| Crystal | Symmetry | Case | Theory | Electron affinity [eV] | experimental value |
|---|---|---|---|---|---|
| c-boron nitride | - | (110)-oriented surface, 10.2 Å thick layer | rSCAN | 3.88 | BN (cubic, F-43m): electron affinity = -0.3 eV |
| CdZn2Se3 | Imm2 | (010)-oriented surface, 12.5 Å thick layer | PBEsol+D3(BJ) | 4.03 | - |
| rock-salt barium oxide | - | (001)-oriented surface, 13.7 Å thick layer | HSE06@PBE | 0.92 | BaO (Fm-3m): electron affinity = 1.3 eV |
| Y4SeSTe4 | Imm2 | (100) surface, 8.9 Å film | LDA | 3.88 | - |
| HZO (HfZrO4) | Pc | (010)-oriented surface, 10.5 Å thick layer | r2SCAN | 2.96 | - |
| Li6SbAs | R-3m | (10-10)-oriented surface, 6.5 Å thick layer | HSE06@PBE | 2.60 | - |
| CuAlI4 | C2/m | freestanding sheet, 3-layer stack | PBE | 3.93 | - |
| NaGaTe2 | I4/mcm | (101)-oriented surface, 10.4 Å thick layer | PBEsol | 4.02 | - |